[r2SCAN+rVV10 on rescaled r2SCAN geometries] TaN in P-62m, I trapped at a vacancy of N, I next to 5 Ta and 6 N (remark: not checked against measurements; the small cell strains the interstitial, raising its energy; the small cell strains the trapped impurity, raising its energy): interstitial I–vacancy binding energy without zero-point correction (positive = attractive) = 3.59 eV, trapping energy of interstitial iodine at the vacancy (positive if trapping is favourable, including r2SCAN zero-point energy) = 3.58 eV
[PBEsol on rescaled r2SCAN geometries] nickel monosilicide in Pnma, orthorhombic, I bound to the Ni vacancy, I coordinated by 5 Ni and 4 Si, one Si displaced from its lattice site onto the Ni sublattice (remark: not checked against measurements; the lowest interstitial has a host atom off its site, which may take a high barrier to reach; the small cell strains the interstitial, raising its energy): interstitial I–vacancy binding energy without zero-point correction (positive = attractive) = 2.20 eV, trapping energy of interstitial iodine at the vacancy (positive if trapping is favourable, including r2SCAN zero-point energy) = 2.20 eV
[RPBE on rescaled r2SCAN geometries] TiSi2 in Cmcm, I trapped at a vacancy of Ti, I next to 10 Si and 3 Ti, one Si atom moved from its own site to a site of Ti (remark: not checked against measurements; the lowest interstitial has a host atom off its site, which may take a high barrier to reach; the small cell strains the interstitial, raising its energy): interstitial I–vacancy binding energy without zero-point correction (positive = attractive) = 3.16 eV, trapping energy of interstitial iodine at the vacancy (positive if trapping is favourable, including r2SCAN zero-point energy) = 3.16 eV